First-principles data

Compound	Symmetry	Functional	Mixing energy relative to CaFe2SiP and CaRu2SiP in the I4mm structure [meV atom⁻¹]
RuFeCaSiP	Imm2, no. 44	PET-OMat-S (machine-learned potential)	26.31